Calculated properties

According to r2SCAN+rVV10, a surface N atom (bonded to 3 H and Si; donating an H bond to Cl, donating an H bond to N; level with the adsorbate-free surface's top heavy atom) beside reacted HCl (split into Cl (with no bond to the surface) and H (on N)) on β-Si3N4(0001) (6.0 NH2/nm², 6.0 NH/nm²) (coverage 0.67 per nm²) (remark: other products may be lower) has a shortest N–H bond length of 1.02 Å, a distance from N to its farthest bonded H neighbor of 1.07 Å, a N–Si bond length of 1.84 Å, a H···N hydrogen-bond length (as donor) of 2.10 Å and a H···Cl hydrogen-bond length (as donor) of 1.93 Å.